DFT results

We ran PBEsol+U+V (U and V by linear response) on jacobsite (MnFe$_2$O$_4$) (element: Fe) and found that its largest magnetic moment on any atom calculated with PBEsol+U+V is 3.99 μ_B.
We ran PBEsol+U+V (U and V by linear response) on BaSrFe$_4$O$_8$ (#162) (element: Fe) and found that its largest magnetic moment on any atom calculated with PBEsol+U+V is 3.57 μ_B.
When Mg4VO5 (C2/m) (element: V) is calculated with PBEsol+U+V (U and V by linear response), the largest magnetic moment on any atom calculated with PBEsol+U+V is 2.24 μ_B.
We ran PBEsol+U+V (U and V by linear response) on Fe7Ti5O18 (P1) (element: Fe) and found that its largest magnetic moment on any atom calculated with PBEsol+U+V is 3.90 μ_B.
When Ba$_2$CuIrO$_6$ (#87) (element: Ir) is calculated with PBEsol+U+V (U and V by linear response), the largest magnetic moment on any atom calculated with PBEsol+U+V is 1.06 μ_B.
We ran PBEsol+U+V (U and V by linear response) on InV$_2$O$_6$ (#12) (element: V) and found that its largest magnetic moment on any atom calculated with PBEsol+U+V is 0.74 μ_B.